Calculated properties

r2SCAN run on MnFeGe in P-3m1 finished: net magnetic moment μ = 0.56 μB/atom
HSE06 run on tetragonal BrCl₄RbSn₂ in I4/mcm, #140 finished: calculated band-gap energy = 3.37 eV
r2SCAN run on orthorhombic Ba₄Ga₃Ni in Pmm2, #25 finished: number of electrons in occupied 4p states per Ga atom = 3.0, normalized first moment of the occupied Ga 4p projected density of states about EF = -1.68 eV
r2SCAN run on Mg2MnNi3 in P63/mmc finished: nearest-neighbour Ni–Ni distance = 2.36 Å, minimum Mn–Ni interatomic distance = 2.44 Å, minimum Mg–Ni interatomic distance = 2.81 Å
r2SCAN run on tetragonal PtTi₂ in I4/mmm, #139 finished: bulk modulus = 174 GPa
r2SCAN+rVV10 run on monoclinic In₂S₃Zr in P2₁/m, #11 finished: avg. Bader charge (In) = 0.66 e, avg. Bader charge (Zr) = 2.16 e, avg. Bader charge (S) = -1.16 e
r2SCAN+rVV10 run on Ca2LaHfAs4 in P2/m finished: D(EF) with spin-orbit interaction = 0.51 per eV per atom
r2SCAN run on tetragonal Cr₄Mn₅V in P4/mmm, #123 finished: single-crystal elastic constant C11 = 153 GPa, single-crystal elastic constant C12 = 57.2 GPa, single-crystal elastic constant C13 = 47.9 GPa, single-crystal elastic constant C33 = 189 GPa, single-crystal elastic constant C44 = 87.4 GPa, single-crystal elastic constant C66 = 89.2 GPa
r2SCAN+rVV10 run on rhombohedral DyPb₂S₆U in R3, #146 finished: ab-plane effective electron mass = 4.5 m_0, me* along c = 15 m_0
r2SCAN+rVV10 run on BaSrPdAl in R3m finished: avg. Bader vol. (Ba) = 43.2 Å3, avg. Bader vol. (Sr) = 40.0 Å3, avg. Bader vol. (Pd) = 38.5 Å3, avg. Bader vol. (Al) = 22.2 Å3
r2SCAN run on Ta2Nb3 in Fmmm finished: Drude plasma frequency = 7.81 eV, r.m.s. Fermi speed = 5.62 ×10⁵ m/s, electrical resistivity times electron MFP = 4.87 ×10⁻¹⁶ Ω m², smallest principal plasma frequency = 7.19 eV, maximum Drude plasma frequency = 8.72 eV, figure of merit ρλ along the optimal transport axis = 3.82 ×10⁻¹⁶ Ω m²
r2SCAN run on Pd2Au3Bi2 in P-1 finished: Drude plasma frequency = 4.92 eV, r.m.s. Fermi speed = 6.97 ×10⁵ m/s, electrical resistivity times electron MFP = 14.9 ×10⁻¹⁶ Ω m², smallest principal plasma frequency = 4.20 eV, maximum Drude plasma frequency = 5.37 eV, figure of merit ρλ along the optimal transport axis = 12.9 ×10⁻¹⁶ Ω m²
r2SCAN run on tetragonal AgPt₉Sn₂ in P4/mmm, #123 finished: avg. Bader vol. (Pt) = 17.0 Å3, avg. Bader vol. (Ag) = 13.6 Å3, avg. Bader vol. (Sn) = 13.3 Å3
r2SCAN+U run on tetragonal CoF₆LiNi in P4₂nm, #102 finished: average electron effective mass = 36.00 m_0
r2SCAN run on orthorhombic CaInSn₄ in Cmmm, #65 finished: calculated band-gap energy = 0.00 eV
r2SCAN run on orthorhombic AlC₂LiN₄ in Pbcn, #60 finished: b-axis hole mass mh,b = 1.8 m_0, hole effective mass along the a axis = 2.7 m_0, hole effective mass along [001] = 3.4 m_0
r2SCAN run on Ag5SbS4 in Cmc21 finished: Sb-site Vzz = -25.6 ×10²¹ V/m², asymmetry parameter of the electric field gradient at Sb = 0.11, Sb quadrupolar coupling magnitude = 337 MHz, frequency of the uppermost Sb NQR line = 101 MHz
r2SCAN+rVV10 run on tetragonal NiSb₄Y₂ in P-4m2, #115 finished: bulk modulus = 78 GPa
r2SCAN run on rhombohedral IrNiSrZn in R3m, #160 finished: imaginary part of the interband dielectric function at 0.5 eV = 22, imaginary part of the interband dielectric function at 0.75 eV = 47, imaginary part of the interband dielectric function at 1 eV = 36, imaginary part of the interband dielectric function at 1.25 eV = 21, imaginary part of the interband dielectric function at 1.5 eV = 16, imaginary part of the interband dielectric function at 2 eV = 12
r2SCAN run on monoclinic K₄Nb₂O₇ in C2/m, #12 finished: volume = 19.5 Å3/atom
r2SCAN+rVV10 run on triclinic Bi₃Cl₁₀Te₂ in P-1, #2 finished: in-plane electron effective mass = 20 m_0, density-of-states mass of conduction electrons = 8.3 m_0, effective density of states at the conduction band edge at room temperature = 6e+20 per cm³, energy separation to the next conduction band = 0.90 eV, hole effective mass = 7.4 m_0, effective hole mass in the layer plane = 5.9 m_0
r2SCAN run on rhombohedral NiO₃Y in R-3c, #167 finished: mean Ni spin moment together with the spin it induces in its surroundings = 1 Bohr magnetons
r2SCAN+rVV10 run on monoclinic Ag₂AuRbS₂ in C2/m, #12 finished: ΔE_hull = 20 meV per atom, cohesive energy Ec = 3.33 eV/atom, theoretical density = 5.88 g/cc, SOC-corrected formation energy = -0.474 eV/atom
r2SCAN run on orthorhombic B₄Co₅Sc₂ in Fmmm, #69 finished: avg. Bader vol. (Sc) = 10.2 Å3, avg. Bader vol. (Co) = 11.6 Å3, avg. Bader vol. (B) = 8.8 Å3
r2SCAN run on Ca2Au4GaAl3 in P-4m2 finished: imaginary part of the interband dielectric function at 3 eV = 5.2, imaginary part of the interband dielectric function at 5 eV = 5.3
r2SCAN run on CaPdSn4 in P21/m finished: number of electrons in occupied 4d states per Pd atom = 9.3, normalized first moment of the occupied Pd 4d projected density of states about EF = -3.83 eV, number of electrons in occupied 5s states per Sn atom = 1.6, normalized first moment of the occupied Sn 5s projected density of states about EF = -7.20 eV, number of electrons in occupied 5p states per Sn atom = 2.7, normalized first moment of the occupied Sn 5p projected density of states about EF = -3.25 eV
r2SCAN run on tetragonal Ir₂Ta₅Ti in P-4m2, #115 finished: reflectivity at 450 nm = 66 %, reflectivity at 550 nm = 63 %, reflectivity at 633 nm = 62 %, reflectivity at 650 nm = 62 %
r2SCAN run on tetragonal Be₃Pd₂Rh in P4/mmm, #123 finished: PDOS(EF) of rhodium 4d orbitals per eV per atom of Rh = 0.16, PDOS(EF) of palladium 4d orbitals per eV per atom of Pd = 0.094
r2SCAN run on trigonal Ag₂CaGa₂Mg in P-3m1, #164 finished: reflectivity at 450 nm = 57 %, reflectivity at 550 nm = 50 %, reflectivity at 633 nm = 65 %, reflectivity at 650 nm = 68 %
r2SCAN run on tetragonal PdPt₁₄W in P4/mmm, #123 finished: enthalpy of formation = -0.10 eV/atom
r2SCAN+rVV10 run on CsGaS2-mC16 in C2/c finished: avg. Bader charge (Cs) = 0.84 e, avg. Bader charge (Ga) = 1.29 e, avg. Bader charge (S) = -1.06 e
r2SCAN+rVV10 run on rhombohedral AgBi₂S₃Te in R-3m, #166 finished: enthalpy of formation = -0.23 eV/atom